Simulation summary

| Crystal | System | Theory | Remark | Quadrupole coupling C_Q of ¹⁷O [MHz] | Field-gradient asymmetry η |
|---|---|---|---|---|---|
| glassy InGaZnO4 | O atom (bonded to 1 In, 1 Ga and 2 Zn; 2.85 Å from the defect) at interstitial H (charge -1; as a hydroxyl; nearest metals Zn at 2.4 Å, Zn at 2.5 Å, In at 2.6 Å, Zn at 3.0 Å and Ga at 3.4 Å) | r2SCAN | such values missed their lab check; a learned potential made the glass; metals trap two of the electrons, and in HSE06 such forms are almost never as stable as charge +1 | -2.44 | 0.75 |